First-principles data

Calculations on Ag2HgSiS4 (space group Pmn21) with MACE-MPA-0 (machine-learned potential) yield a mean atomic volume of 23.2 Å^3/atom.
With DFT-PBEsol, we obtain for GaY₂Sc₂P₅ (space group No. 166) a mean atomic volume of 19.4 Å^3/atom.